Mo(NO) adsorbate on Mo(110) by rev-vdW-DF2 (remark: a ligand is bound by another atom than usual; some starts fell apart, so it may be short-lived) → net charge of the adsorbed species by Bader analysis -1.12 e, Δφ on adsorption at 1.12 nm² per adsorbate -0.19 eV, wavenumber of the stiffest harmonic adsorbate mode 733 cm-1
Ru(C2H4)Cp(CO)2 adsorbed on Ru(0001) by rev-vdW-DF2 → net charge of the adsorbed species by Bader analysis -1.03 e, Δφ on adsorption at 1.59 nm² per adsorbate -0.46 eV, wavenumber of the stiffest harmonic adsorbate mode 3114 cm-1